Relaxed structures from a DFT study of the etch step (*Ge)2(*GeH)Ge(SH) + HF(g) + H2O(g) → (*Ge)2(*GeH)GeF + H2O(g) + H2S(g) (HF replacing SH, with H2O as the proton's relay) on Ge(100)-(2×1), with one SH and one H on each dimer, and every SH on the same side of the row

They can include metastable forms and reference structures, such as a clean host or a free molecule. Learned potentials proposed many of the starting structures, and made any amorphous part.

A slab (FGe56H27OS4), relaxed in r2SCAN+rVV10 with the first 32 atoms held:
89
Lattice="11.3135 0 0 0 11.3135 0 0 0 27.5" pbc="T T F"
H 3.677 0.849 6.008
H 9.332 0.846 6.002
H 4.809 1.98 6.006
H 10.468 1.982 6.001
H 0.847 3.673 6.001
H 6.505 3.678 6.008
H 1.982 4.81 6.002
H 7.637 4.81 6.006
H 3.674 6.501 6
H 9.333 6.506 6.008
H 4.812 7.637 6.001
H 10.465 7.64 6.005
H 0.85 9.334 6.009
H 6.503 9.33 6.001
H 1.98 10.467 6.006
H 7.641 10.466 6
Ge 2.828 0 6.938
Ge 8.485 0 6.938
Ge 0 2.828 6.938
Ge 5.657 2.828 6.938
Ge 2.828 5.657 6.938
Ge 8.485 5.657 6.938
Ge 0 8.485 6.938
Ge 5.657 8.485 6.938
Ge 1.414 1.414 8.353
Ge 7.071 1.414 8.353
Ge 4.243 4.243 8.353
Ge 9.899 4.243 8.353
Ge 1.414 7.071 8.353
Ge 7.071 7.071 8.353
Ge 4.243 9.899 8.353
Ge 9.899 9.899 8.353
Ge 11.292 0.023 9.761
Ge 8.507 2.807 9.757
Ge 2.803 2.851 9.762
Ge 0.021 5.636 9.756
Ge 5.637 5.679 9.76
Ge 2.849 8.465 9.758
Ge 8.463 8.505 9.763
Ge 5.677 11.292 9.755
Ge 4.241 1.411 11.082
Ge 7.078 4.245 11.087
Ge 9.903 7.069 11.089
Ge 1.415 9.901 11.088
Ge 9.898 1.416 11.254
Ge 1.406 4.245 11.256
Ge 4.242 7.072 11.251
Ge 7.067 9.902 11.252
Ge 5.664 2.819 12.439
Ge 8.504 5.643 12.46
Ge 0.007 8.481 12.452
Ge 2.839 11.306 12.455
Ge 8.476 0.007 12.709
Ge 11.299 2.837 12.721
Ge 2.819 5.666 12.707
Ge 5.651 8.49 12.712
Ge 1.489 1.339 13.987
Ge 6.991 1.502 14.01
Ge 4.316 4.161 13.97
Ge 7.164 7.002 13.983
Ge 1.336 7.152 14.017
Ge 9.967 9.82 13.991
Ge 4.162 9.972 14.026
Ge 9.819 4.322 14.052
Ge 3.365 2.298 15.245
Ge 6.169 5.147 15.227
Ge 0.524 10.789 15.245
Ge 5.138 0.523 15.269
Ge 7.947 3.35 15.301
Ge 10.817 6.171 15.302
Ge 9.042 7.94 15.267
Ge 2.299 9.008 15.287
H 5.499 0.179 16.724
H 8.298 2.906 16.726
H 11.216 5.841 16.741
H 2.652 8.652 16.738
S 5.296 5.935 17.168
S 11.263 0.255 17.271
S 2.874 3.048 17.303
H 6.274 6.849 17.354
S 8.526 8.62 17.352
H 2.3 1.898 17.711
H 10.651 10.429 17.656
F 8.813 5.365 17.794
H 8.724 7.389 17.874
H 8.19 4.836 18.331
H 6.307 4.49 18.631
H 7.069 3.178 18.94
O 7.092 4.128 19.089

A slab (FGe56H27OS4), relaxed in r2SCAN+rVV10 with the first 32 atoms held:
89
Lattice="11.3135 0 0 0 11.3135 0 0 0 27.5" pbc="T T F"
H 3.677 0.849 6.008
H 9.332 0.846 6.002
H 4.809 1.98 6.006
H 10.468 1.982 6.001
H 0.847 3.673 6.001
H 6.505 3.678 6.008
H 1.982 4.81 6.002
H 7.637 4.81 6.006
H 3.674 6.501 6
H 9.333 6.506 6.008
H 4.812 7.637 6.001
H 10.465 7.64 6.005
H 0.85 9.334 6.009
H 6.503 9.33 6.001
H 1.98 10.467 6.006
H 7.641 10.466 6
Ge 2.828 0 6.938
Ge 8.485 0 6.938
Ge 0 2.828 6.938
Ge 5.657 2.828 6.938
Ge 2.828 5.657 6.938
Ge 8.485 5.657 6.938
Ge 0 8.485 6.938
Ge 5.657 8.485 6.938
Ge 1.414 1.414 8.353
Ge 7.071 1.414 8.353
Ge 4.243 4.243 8.353
Ge 9.899 4.243 8.353
Ge 1.414 7.071 8.353
Ge 7.071 7.071 8.353
Ge 4.243 9.899 8.353
Ge 9.899 9.899 8.353
Ge 11.292 0.023 9.761
Ge 8.51 2.804 9.756
Ge 2.804 2.85 9.762
Ge 0.021 5.635 9.757
Ge 5.637 5.679 9.759
Ge 2.848 8.467 9.758
Ge 8.463 8.506 9.762
Ge 5.676 11.292 9.756
Ge 4.239 1.41 11.085
Ge 7.078 4.242 11.08
Ge 9.904 7.07 11.088
Ge 1.415 9.903 11.089
Ge 4.242 7.074 11.248
Ge 9.899 1.416 11.257
Ge 1.406 4.242 11.256
Ge 7.068 9.904 11.252
Ge 5.667 2.82 12.436
Ge 8.502 5.641 12.452
Ge 0.005 8.483 12.453
Ge 2.832 11.31 12.461
Ge 8.477 0.008 12.713
Ge 11.305 2.833 12.726
Ge 2.82 5.666 12.701
Ge 5.649 8.494 12.708
Ge 1.488 1.336 14.01
Ge 6.994 1.508 14.013
Ge 4.317 4.161 13.965
Ge 9.814 4.318 14.044
Ge 7.157 6.998 13.971
Ge 1.34 7.156 14.013
Ge 9.972 9.825 13.995
Ge 4.159 9.972 14.025
Ge 3.384 2.291 15.247
Ge 6.17 5.143 15.222
Ge 5.146 0.517 15.27
Ge 7.95 3.352 15.31
Ge 10.812 6.174 15.286
Ge 9.031 7.939 15.253
Ge 2.297 9.011 15.289
Ge 0.519 10.788 15.272
H 5.501 0.174 16.725
H 8.301 2.931 16.738
H 11.208 5.845 16.729
H 2.661 8.639 16.734
H 2.172 3.825 17.133
S 5.316 5.929 17.176
S 11.231 0.173 17.311
H 6.261 6.887 17.317
S 8.466 8.574 17.344
S 3.007 2.805 17.402
H 10.411 10.434 17.522
H 8.745 7.358 17.865
F 8.938 5.342 17.957
H 8.263 4.806 18.411
H 6.345 4.475 18.546
O 7.097 4.021 18.984
H 6.948 4.112 19.929

A slab (FGe56H27OS4), relaxed in r2SCAN+rVV10 with the first 32 atoms held:
89
Lattice="11.3135 0 0 0 11.3135 0 0 0 27.5" pbc="T T F"
H 3.677 0.849 6.008
H 9.332 0.846 6.002
H 4.809 1.98 6.006
H 10.468 1.982 6.001
H 0.847 3.673 6.001
H 6.505 3.678 6.008
H 1.982 4.81 6.002
H 7.637 4.81 6.006
H 3.674 6.501 6
H 9.333 6.506 6.008
H 4.812 7.637 6.001
H 10.465 7.64 6.005
H 0.85 9.334 6.009
H 6.503 9.33 6.001
H 1.98 10.467 6.006
H 7.641 10.466 6
Ge 2.828 0 6.938
Ge 8.485 0 6.938
Ge 0 2.828 6.938
Ge 5.657 2.828 6.938
Ge 2.828 5.657 6.938
Ge 8.485 5.657 6.938
Ge 0 8.485 6.938
Ge 5.657 8.485 6.938
Ge 1.414 1.414 8.353
Ge 7.071 1.414 8.353
Ge 4.243 4.243 8.353
Ge 9.899 4.243 8.353
Ge 1.414 7.071 8.353
Ge 7.071 7.071 8.353
Ge 4.243 9.899 8.353
Ge 9.899 9.899 8.353
Ge 11.291 0.025 9.76
Ge 8.509 2.807 9.757
Ge 2.803 2.851 9.761
Ge 0.017 5.637 9.758
Ge 5.638 5.679 9.76
Ge 2.85 8.466 9.756
Ge 8.464 8.505 9.763
Ge 5.678 11.289 9.756
Ge 4.24 1.407 11.081
Ge 7.08 4.245 11.085
Ge 9.898 7.067 11.095
Ge 1.415 9.901 11.084
Ge 4.245 7.075 11.248
Ge 9.899 1.418 11.256
Ge 1.403 4.243 11.254
Ge 7.069 9.901 11.254
Ge 5.668 2.815 12.431
Ge 0.007 8.485 12.448
Ge 8.496 5.644 12.47
Ge 2.833 11.307 12.456
Ge 8.48 0.007 12.711
Ge 11.3 2.838 12.726
Ge 2.817 5.67 12.695
Ge 5.656 8.487 12.715
Ge 4.314 4.162 13.949
Ge 1.486 1.336 13.997
Ge 7 1.509 14.012
Ge 7.159 7.001 14.005
Ge 1.339 7.157 14.007
Ge 9.978 9.827 13.991
Ge 4.158 9.967 14.02
Ge 9.817 4.323 14.057
Ge 3.382 2.285 15.227
Ge 6.158 5.13 15.23
Ge 5.15 0.513 15.26
Ge 7.949 3.352 15.317
Ge 10.821 6.183 15.294
Ge 9.043 7.953 15.265
Ge 2.298 9.009 15.285
Ge 0.524 10.79 15.269
H 5.486 0.193 16.727
H 8.279 2.924 16.749
H 11.248 5.855 16.726
H 2.662 8.637 16.73
H 4.324 4.936 17.239
S 5.293 5.884 17.197
S 11.248 0.171 17.312
S 2.808 2.87 17.34
S 8.491 8.648 17.328
H 10.452 10.414 17.534
F 8.975 5.385 17.819
H 8.621 7.408 17.848
H 3.8 2.171 17.917
H 8.339 4.885 18.363
H 6.464 4.678 18.621
O 7.193 4.205 19.084
H 7.123 4.459 20.009

A slab (FGe56H27OS4), relaxed in r2SCAN+rVV10 with the first 32 atoms held:
89
Lattice="11.3135 0 0 0 11.3135 0 0 0 27.5" pbc="T T F"
H 3.677 0.849 6.008
H 9.332 0.846 6.002
H 4.809 1.98 6.006
H 10.468 1.982 6.001
H 0.847 3.673 6.001
H 6.505 3.678 6.008
H 1.982 4.81 6.002
H 7.637 4.81 6.006
H 3.674 6.501 6
H 9.333 6.506 6.008
H 4.812 7.637 6.001
H 10.465 7.64 6.005
H 0.85 9.334 6.009
H 6.503 9.33 6.001
H 1.98 10.467 6.006
H 7.641 10.466 6
Ge 2.828 0 6.938
Ge 8.485 0 6.938
Ge 0 2.828 6.938
Ge 5.657 2.828 6.938
Ge 2.828 5.657 6.938
Ge 8.485 5.657 6.938
Ge 0 8.485 6.938
Ge 5.657 8.485 6.938
Ge 1.414 1.414 8.353
Ge 7.071 1.414 8.353
Ge 4.243 4.243 8.353
Ge 9.899 4.243 8.353
Ge 1.414 7.071 8.353
Ge 7.071 7.071 8.353
Ge 4.243 9.899 8.353
Ge 9.899 9.899 8.353
Ge 11.292 0.024 9.76
Ge 8.51 2.805 9.756
Ge 2.803 2.851 9.762
Ge 0.021 5.635 9.757
Ge 5.637 5.679 9.759
Ge 2.848 8.466 9.758
Ge 8.464 8.505 9.762
Ge 5.676 11.292 9.756
Ge 4.238 1.41 11.084
Ge 7.079 4.243 11.081
Ge 9.903 7.069 11.089
Ge 1.415 9.903 11.089
Ge 4.242 7.072 11.248
Ge 9.901 1.417 11.256
Ge 1.405 4.242 11.257
Ge 7.068 9.902 11.251
Ge 5.665 2.821 12.433
Ge 8.503 5.64 12.456
Ge 0.006 8.483 12.452
Ge 2.831 11.31 12.462
Ge 8.479 0.006 12.708
Ge 11.305 2.833 12.728
Ge 2.819 5.666 12.703
Ge 5.65 8.491 12.708
Ge 1.488 1.337 14.014
Ge 6.996 1.506 14.003
Ge 4.319 4.163 13.966
Ge 9.817 4.319 14.05
Ge 7.16 6.999 13.976
Ge 1.339 7.156 14.012
Ge 9.973 9.825 13.993
Ge 4.158 9.968 14.021
Ge 3.391 2.289 15.247
Ge 6.167 5.147 15.229
Ge 5.149 0.513 15.258
Ge 7.944 3.352 15.304
Ge 10.813 6.178 15.291
Ge 9.033 7.944 15.258
Ge 2.297 9.01 15.289
Ge 0.518 10.788 15.272
H 5.506 0.173 16.715
H 8.292 2.908 16.73
H 11.218 5.851 16.732
H 2.661 8.641 16.734
H 2.328 3.877 17.193
S 5.304 5.927 17.177
S 11.234 0.174 17.312
H 6.242 6.89 17.322
S 8.472 8.602 17.341
S 3.069 2.776 17.417
H 10.437 10.42 17.536
F 8.87 5.362 17.789
H 8.722 7.382 17.865
H 8.239 4.855 18.338
H 6.358 4.529 18.636
H 7.114 3.224 18.991
O 7.141 4.179 19.109

A slab (FGe56H23S3), relaxed in r2SCAN+rVV10 with the first 32 atoms held:
83
Lattice="11.3135 0 0 0 11.3135 0 0 0 27.5" pbc="T T F"
H 3.677 0.849 6.008
H 9.332 0.846 6.002
H 4.809 1.98 6.006
H 10.468 1.982 6.001
H 0.847 3.673 6.001
H 6.505 3.678 6.008
H 1.982 4.81 6.002
H 7.637 4.81 6.006
H 3.674 6.501 6
H 9.333 6.506 6.008
H 4.812 7.637 6.001
H 10.465 7.64 6.005
H 0.85 9.334 6.009
H 6.503 9.33 6.001
H 1.98 10.467 6.006
H 7.641 10.466 6
Ge 2.828 0 6.938
Ge 8.485 0 6.938
Ge 0 2.828 6.938
Ge 5.657 2.828 6.938
Ge 2.828 5.657 6.938
Ge 8.485 5.657 6.938
Ge 0 8.485 6.938
Ge 5.657 8.485 6.938
Ge 1.414 1.414 8.353
Ge 7.071 1.414 8.353
Ge 4.243 4.243 8.353
Ge 9.899 4.243 8.353
Ge 1.414 7.071 8.353
Ge 7.071 7.071 8.353
Ge 4.243 9.899 8.353
Ge 9.899 9.899 8.353
Ge 11.292 0.022 9.763
Ge 8.51 2.806 9.757
Ge 2.806 2.851 9.76
Ge 0.019 5.636 9.757
Ge 5.635 5.679 9.761
Ge 2.847 8.467 9.757
Ge 8.463 8.506 9.761
Ge 5.677 11.293 9.755
Ge 4.242 1.411 11.086
Ge 7.076 4.242 11.084
Ge 9.9 7.07 11.089
Ge 1.417 9.901 11.093
Ge 1.409 4.244 11.25
Ge 4.237 7.075 11.25
Ge 7.069 9.903 11.248
Ge 9.899 1.416 11.257
Ge 5.674 2.814 12.444
Ge 8.492 5.649 12.456
Ge 0.01 8.475 12.455
Ge 2.838 11.309 12.461
Ge 8.478 0.003 12.71
Ge 11.312 2.834 12.716
Ge 2.815 5.666 12.704
Ge 5.643 8.5 12.704
Ge 1.496 1.342 14
Ge 6.99 1.482 14.023
Ge 4.305 4.157 13.96
Ge 9.829 4.324 14.025
Ge 7.148 7.017 13.984
Ge 1.338 7.15 14.027
Ge 9.982 9.827 13.986
Ge 4.166 9.983 14.03
Ge 6.209 5.096 15.179
Ge 9.02 7.963 15.247
Ge 5.129 0.53 15.297
Ge 3.358 2.317 15.259
Ge 7.983 3.329 15.28
Ge 10.793 6.181 15.293
Ge 2.306 9.009 15.288
Ge 0.53 10.789 15.258
H 5.498 0.17 16.742
H 8.314 2.993 16.739
H 11.146 5.824 16.743
H 2.666 8.644 16.735
F 5.733 5.52 16.831
S 11.273 0.22 17.289
S 2.688 3.029 17.277
S 8.405 8.723 17.269
H 3.668 3.949 17.381
H 7.821 7.573 17.658
H 10.672 10.388 17.665

A slab (FGe56H23S3), relaxed in r2SCAN+rVV10 with the first 32 atoms held:
83
Lattice="11.3135 0 0 0 11.3135 0 0 0 27.5" pbc="T T F"
H 3.677 0.849 6.008
H 9.332 0.846 6.002
H 4.809 1.98 6.006
H 10.468 1.982 6.001
H 0.847 3.673 6.001
H 6.505 3.678 6.008
H 1.982 4.81 6.002
H 7.637 4.81 6.006
H 3.674 6.502 6
H 9.333 6.506 6.008
H 4.812 7.638 6.001
H 10.465 7.64 6.005
H 0.85 9.334 6.009
H 6.503 9.33 6.001
H 1.98 10.467 6.006
H 7.641 10.466 6
Ge 2.828 0 6.938
Ge 8.485 0 6.938
Ge 0 2.828 6.938
Ge 5.657 2.828 6.938
Ge 2.828 5.657 6.938
Ge 8.485 5.657 6.938
Ge 0 8.485 6.938
Ge 5.657 8.485 6.938
Ge 1.414 1.414 8.353
Ge 7.071 1.414 8.353
Ge 4.243 4.243 8.353
Ge 9.899 4.243 8.353
Ge 1.414 7.071 8.353
Ge 7.071 7.071 8.353
Ge 4.243 9.899 8.353
Ge 9.899 9.899 8.353
Ge 11.292 0.021 9.762
Ge 8.51 2.805 9.757
Ge 2.807 2.851 9.76
Ge 0.019 5.636 9.757
Ge 5.635 5.679 9.761
Ge 2.848 8.467 9.758
Ge 8.463 8.506 9.761
Ge 5.677 11.293 9.756
Ge 4.243 1.412 11.087
Ge 7.076 4.24 11.084
Ge 9.9 7.07 11.089
Ge 1.417 9.902 11.092
Ge 1.41 4.243 11.249
Ge 7.067 9.901 11.249
Ge 9.899 1.415 11.256
Ge 4.239 7.075 11.25
Ge 5.672 2.816 12.447
Ge 8.492 5.647 12.455
Ge 0.01 8.475 12.453
Ge 2.838 11.31 12.461
Ge 8.477 0.002 12.707
Ge 0 2.832 12.715
Ge 2.815 5.667 12.703
Ge 5.644 8.498 12.708
Ge 1.494 1.339 14.002
Ge 6.99 1.479 14.02
Ge 4.303 4.157 13.967
Ge 9.83 4.321 14.021
Ge 7.146 7.011 13.986
Ge 1.337 7.151 14.026
Ge 9.978 9.826 13.983
Ge 4.164 9.982 14.029
Ge 6.213 5.087 15.185
Ge 9.02 7.96 15.242
Ge 5.13 0.528 15.294
Ge 3.358 2.311 15.262
Ge 7.987 3.322 15.277
Ge 10.792 6.18 15.289
Ge 2.303 9.011 15.287
Ge 0.526 10.787 15.256
H 5.497 0.17 16.74
H 8.322 2.988 16.736
H 11.144 5.825 16.74
H 2.661 8.649 16.735
F 5.757 5.501 16.844
S 11.273 0.226 17.285
S 2.712 3.006 17.291
S 8.409 8.718 17.265
H 3.726 3.885 17.409
H 7.849 7.56 17.663
H 10.686 10.39 17.673

A slab (FGe56H23S3), relaxed in r2SCAN+rVV10 with the first 32 atoms held:
83
Lattice="11.3135 0 0 0 11.3135 0 0 0 27.5" pbc="T T F"
H 3.677 0.849 6.008
H 9.332 0.846 6.002
H 4.809 1.98 6.006
H 10.468 1.982 6.001
H 0.847 3.673 6.001
H 6.505 3.678 6.008
H 1.982 4.81 6.002
H 7.637 4.81 6.006
H 3.674 6.501 6
H 9.333 6.506 6.008
H 4.812 7.637 6.001
H 10.465 7.64 6.005
H 0.85 9.334 6.009
H 6.503 9.33 6.001
H 1.98 10.467 6.006
H 7.641 10.466 6
Ge 2.828 0 6.938
Ge 8.485 0 6.938
Ge 0 2.828 6.938
Ge 5.657 2.828 6.938
Ge 2.828 5.657 6.938
Ge 8.485 5.657 6.938
Ge 0 8.485 6.938
Ge 5.657 8.485 6.938
Ge 1.414 1.414 8.353
Ge 7.071 1.414 8.353
Ge 4.243 4.243 8.353
Ge 9.899 4.243 8.353
Ge 1.414 7.071 8.353
Ge 7.071 7.071 8.353
Ge 4.243 9.899 8.353
Ge 9.899 9.899 8.353
Ge 11.292 0.021 9.761
Ge 2.808 2.85 9.762
Ge 8.507 2.804 9.756
Ge 0.024 5.634 9.756
Ge 5.634 5.678 9.761
Ge 2.847 8.464 9.757
Ge 8.463 8.507 9.759
Ge 5.675 11.299 9.759
Ge 4.243 1.419 11.098
Ge 7.07 4.235 11.083
Ge 9.905 7.07 11.081
Ge 1.416 9.899 11.088
Ge 7.067 9.905 11.246
Ge 9.9 1.416 11.254
Ge 1.415 4.243 11.253
Ge 4.236 7.07 11.251
Ge 8.5 5.64 12.435
Ge 5.659 2.834 12.469
Ge 0.007 8.478 12.452
Ge 2.834 11.305 12.458
Ge 8.477 0.005 12.707
Ge 0.003 2.83 12.713
Ge 2.82 5.661 12.717
Ge 5.643 8.497 12.697
Ge 7.152 7.002 13.949
Ge 1.49 1.33 14.002
Ge 6.995 1.489 14.019
Ge 4.297 4.165 14.026
Ge 9.829 4.32 14.014
Ge 1.334 7.154 14.024
Ge 9.977 9.828 13.985
Ge 4.16 9.971 14.023
Ge 6.233 5.112 15.201
Ge 8.995 7.963 15.229
Ge 5.146 0.507 15.284
Ge 3.369 2.265 15.274
Ge 7.991 3.328 15.282
Ge 10.779 6.19 15.279
Ge 2.298 9.012 15.29
Ge 0.519 10.786 15.269
H 5.502 0.156 16.735
H 8.342 2.99 16.736
H 11.129 5.83 16.732
H 2.662 8.646 16.735
F 5.9 5.647 16.848
H 1.913 3.547 17.161
S 8.303 8.684 17.237
S 11.238 0.16 17.314
S 2.917 2.691 17.423
H 7.637 7.552 17.542
H 10.462 10.399 17.558
